Simulation summary

| crystal | case | method | remark | result |
|---|---|---|---|---|
| (0001) surface of β-Si3N4 terminated by NH2 (6.0 nm⁻²) and NH (6.0 nm⁻²) | etch step (*N)2(*NH)Si(OH) + HCl(g) → (*N)2SiCl(OH)···*NH2 (HCl adding across the Si-N back bond (to *NH)), 1.50 nm² slab model | HSE06-D3(BJ)//r²SCAN+rVV10 | not checked against measurements; a proton is already shared or passed in the adsorbed state | adsorption energy ΔE_ads of the unreacted species (more negative = more strongly bound) -1.01 eV |
| pristine (110) facet of GaP | reaction PH2C(CH3)3(g) → PHC(CH3)3* + H* (dissociative adsorption; PHC(CH3)3 goes to the Ga atom and H to the P atom) at two bonded surface atoms (bare Ga and bare P), lateral cell size 1.25 nm² | HSE06-D3(BJ)//r²SCAN+rVV10 | not checked against measurements | binding energy of the reactant to the surface (negative if bound) -1.48 eV; reaction energy ΔE (separated reactants → product) -1.11 eV |
| otherwise H-passivated Si(001)-2×1 surface | reaction Ga(CH3)3(g) → Ga(CH3)2* + CH3* (dissociative adsorption) at neighbouring atoms of two dimers in one row (bare Si and bare Si), lateral cell area of 2.36 nm² | RPBE//r²SCAN+rVV10 | not checked against measurements | E_ads of the unreacted molecule (negative = bound) 0.00 eV; reaction energy from separated reactants to product -2.26 eV |
| 4H-SiC(11-20) with an adlayer of H | reaction AlCH3(g) + H* → AlH(CH3)* (insertion in a surface bond) at a surface Si atom, lateral cell size 1.07 nm² | rev-vdW-DF2//r²SCAN+rVV10 | not checked against measurements | binding energy of the reactant to the surface (negative if bound) -0.43 eV; reaction energy ΔE (separated reactants → product) -1.11 eV |